DFT results

1. amorphous indium-gallium oxide (2:1 In:Ga), Ga atom (bonded to 4 O; 3.61 Å from the defect) (the higher in coupling of 2 such) at an O vacancy holding two H (charge +2; as one H on metal and a hydroxyl; the missing O was bonded to 4 In; nearest metals In at 2.1 Å, In at 2.2 Å, In at 2.5 Å, In at 2.6 Å and Ga at 3.6 Å): LAK on r2SCAN geometries (remark: such values missed their lab check; a learned potential made the glass) ⁷¹Ga NMR quadrupolar coupling parameter C_Q 23.0 MHz
2. amorphous gallium-zinc oxide (2:1 Ga:Zn), Ga atom (bonded to 4 O; 2.40 Å from the defect) at interstitial H (charge +1; as a hydroxyl; nearest metals Ga at 2.4 Å, Ga at 2.4 Å, Ga at 2.6 Å, Ga at 2.9 Å and Ga at 2.9 Å): LAK on r2SCAN geometries (remark: such values missed their lab check; a learned potential made the glass; includes a lasting rearrangement of the glass) ⁷¹Ga NMR quadrupolar coupling parameter C_Q -24.8 MHz
3. amorphous Ga2O3, Ga atom (bonded to 4 O; to 5 O without the defect; 2.22 Å from the defect) at an O vacancy holding one H (charge +1; as H on metal; the missing O was bonded to 3 Ga; nearest metals Ga at 1.9 Å, Ga at 2.2 Å, Ga at 2.2 Å, Ga at 3.2 Å and Ga at 3.4 Å): LAK on r2SCAN geometries (remark: such values missed their lab check; a learned potential made the glass) ⁷¹Ga NMR quadrupolar coupling parameter C_Q 52.5 MHz
4. amorphous indium-gallium oxide (1:5 In:Ga), Ga atom (bonded to 4 O; to 5 O without the defect; 3.08 Å from the defect) at an O vacancy (charge +2; the missing O was bonded to 3 Ga; nearest metals Ga at 2.1 Å, Ga at 2.4 Å, Ga at 3.0 Å, Ga at 3.1 Å and Ga at 3.6 Å): LAK on r2SCAN geometries (remark: such values missed their lab check; a learned potential made the glass; includes a lasting rearrangement of the glass) ⁷¹Ga NMR quadrupolar coupling parameter C_Q -8.0 MHz
5. amorphous indium-gallium oxide (1:2 In:Ga), Ga atom (bonded to 4 O and 1 H; to 4 O without the defect; 1.89 Å from the defect) at interstitial H (charge -1; as H on metal; nearest metals In at 1.8 Å, Ga at 1.9 Å, Ga at 2.6 Å, In at 2.7 Å and Ga at 3.2 Å): r2SCAN (remark: such values missed their lab check; a learned potential made the glass; usually not the lowest form at this charge) ⁷¹Ga NMR quadrupolar coupling parameter C_Q 20.5 MHz, asymmetry parameter η of the electric field gradient tensor 0.69
6. amorphous In-Ga oxide (In:Ga = 1:1), Ga atom (bonded to 5 O at 1.90 to 2.09 Å), defect-free, quenched sample 6: HSE06 on r2SCAN geometries (remark: such values missed their lab check; a learned potential made the glass) ⁷¹Ga NMR quadrupolar coupling parameter C_Q 15.8 MHz
7. amorphous In-Ga-Zn oxide (In:Ga:Zn = 1:4:1), Ga atom (neighbours O at 1.81, 1.83 and 1.91 Å; H at 1.58 Å; nearest metal Ga at 3.02 Å; 1.58 Å from the defect) at an O vacancy holding one H (charge -1; as H on metal; the missing O was bonded to 1 In, 2 Ga and 1 Zn; nearest metals Ga at 1.7 Å, Zn at 2.1 Å, In at 2.3 Å, Ga at 2.6 Å and Ga at 3.4 Å): HSE06 on r2SCAN geometries (remark: such values missed their lab check; a learned potential made the glass; metals trap two of the electrons, and in HSE06 such forms are almost never as stable as charge +1; includes a lasting rearrangement of the glass) ⁷¹Ga NMR quadrupolar coupling parameter C_Q 14.1 MHz, asymmetry parameter η of the electric field gradient tensor 0.75
8. amorphous mixed oxide of indium, gallium and zinc in the atomic proportions 3:1:1, Ga atom (bonded to 4 O; 3.24 Å from the defect) at interstitial H (charge -1; as a hydroxyl; nearest metals Ga at 2.5 Å, In at 2.6 Å, In at 2.7 Å, Zn at 2.8 Å and In at 2.8 Å): LAK on r2SCAN geometries (remark: such values missed their lab check; a learned potential made the glass; it may ionize in a larger cell; metals trap two of the electrons, and in HSE06 such forms are almost never as stable as charge +1) ⁷¹Ga NMR quadrupolar coupling parameter C_Q -17.1 MHz
9. amorphous gallium-zinc oxide (5:1 Ga:Zn), Ga atom (bonded to 5 O; to 4 O without the defect; 3.47 Å from the defect) at an O vacancy (charge +2; the missing O was bonded to 3 Ga and 1 Zn; nearest metals Ga at 1.9 Å, Ga at 2.3 Å, Zn at 2.5 Å, Ga at 2.8 Å and Ga at 3.0 Å): r2SCAN (remark: such values missed their lab check; a learned potential made the glass; includes a lasting rearrangement of the glass) ⁷¹Ga NMR quadrupolar coupling parameter C_Q -8.6 MHz, asymmetry parameter η of the electric field gradient tensor 0.30
10. amorphous mixed oxide of indium, gallium and zinc in the atomic proportions 3:2:1, Ga atom (bonded to 4 O; 3.63 Å from the defect) at an O vacancy (charge 0; the missing O was bonded to 3 In and 1 Zn; nearest metals In at 1.9 Å, Zn at 1.9 Å, In at 2.1 Å, In at 3.2 Å and Zn at 3.5 Å): HSE06 on r2SCAN geometries (remark: such values missed their lab check; a learned potential made the glass; it may ionize in a larger cell; the sign means little, as η is near 1) ⁷¹Ga NMR quadrupolar coupling parameter C_Q 10.9 MHz
11. amorphous gallium-zinc oxide (1:1 Ga:Zn), Ga atom (bonded to 4 O; 3.61 Å from the defect) at an O vacancy holding one H (charge +1; as H on metal; the missing O was bonded to 2 Ga and 1 Zn; nearest metals Ga at 1.8 Å, Ga at 2.7 Å, Zn at 3.0 Å, Zn at 3.5 Å and Ga at 3.6 Å): HSE06 on r2SCAN geometries (remark: such values missed their lab check; a learned potential made the glass) ⁷¹Ga NMR quadrupolar coupling parameter C_Q 20.3 MHz
12. amorphous In-Ga-Zn oxide (In:Ga:Zn = 2:3:1), Ga atom (bonded to 4 O; 3.71 Å from the defect) at interstitial H (charge -1; as a hydroxyl; nearest metals Ga at 2.4 Å, Zn at 2.6 Å, In at 2.8 Å, Ga at 3.0 Å and Ga at 3.1 Å): r2SCAN (remark: such values missed their lab check; a learned potential made the glass; metals trap two of the electrons, and in HSE06 such forms are almost never as stable as charge +1; includes a lasting rearrangement of the glass) ⁷¹Ga NMR quadrupolar coupling parameter C_Q 13.7 MHz, asymmetry parameter η of the electric field gradient tensor 0.53
13. amorphous mixed oxide of indium, gallium and zinc in the atomic proportions 1:1:2, Ga atom (bonded to 4 O; 3.43 Å from the defect) at an O vacancy holding two H (charge 0; as two H on metals; the missing O was bonded to 1 Ga and 2 Zn; nearest metals Ga at 1.9 Å, Zn at 1.9 Å, Zn at 2.1 Å, Zn at 3.1 Å and Ga at 3.3 Å): HSE06 on r2SCAN geometries (remark: such values missed their lab check; a learned potential made the glass; the sign means little, as η is near 1) ⁷¹Ga NMR quadrupolar coupling parameter C_Q -18.5 MHz
14. amorphous InGaZnO4 (cooled at 270 K/ps), Ga atom (bonded to 5 O; 3.35 Å from the defect) at interstitial H (charge +1; as a hydroxyl; nearest metals Ga at 2.4 Å, Zn at 2.5 Å, Ga at 3.2 Å, Ga at 3.3 Å and In at 3.4 Å): r2SCAN (remark: such values missed their lab check; a learned potential made the glass; the sign means little, as η is near 1) ⁷¹Ga NMR quadrupolar coupling parameter C_Q -19.6 MHz, asymmetry parameter η of the electric field gradient tensor 1
15. amorphous Ga-Zn oxide (Ga:Zn = 1:5), Ga atom (bonded to 4 O; 3.22 Å from the defect) at an O vacancy with one H 2.8 Å away (charge -1; as H on metal; the missing O was bonded to 1 Ga and 2 Zn; the metals nearest to the vacant site are Zn at 1.5 Å, Ga at 1.6 Å, Zn at 1.9 Å, Zn at 3.2 Å and Zn at 3.5 Å): LAK on r2SCAN geometries (remark: such values missed their lab check; a learned potential made the glass; metals trap two of the electrons, and in HSE06 such forms are almost never as stable as charge +1) ⁷¹Ga NMR quadrupolar coupling parameter C_Q 15.0 MHz